compound  space group  system  theory  E_exf (HSE06, no dispersion) [meV/Å^2]
BeTe2O3F4  Pmn21, no. 31  scheme: MBD-FI, parts: layers  HSE06 without dispersion (on r²SCAN+D3's structures)  42.6
Ge3TaSb23Se43  R3, no. 146  scheme: MBD-FI, parts: layers  HSE06 without dispersion (on r²SCAN+rVV10's structures)  -0.2
Sn3O4  C2/m, no. 12  scheme: MBD-FI, parts: layers  HSE06 without dispersion (on r²SCAN+rVV10's structures)  3.5
CsYSn4S10  P-1, no. 2  scheme: MBD-FI, parts: layers  HSE06 without dispersion (on r²SCAN+rVV10's structures)  -2.3
2H-NbS2  P63/mmc, no. 194  scheme: MBD-FI, parts: layers  HSE06 without dispersion (on r²SCAN+rVV10's structures)  -2.6
α-SnS  -  scheme: MBD-FI, parts: layers  HSE06 without dispersion (on r²SCAN+rVV10's structures)  10.6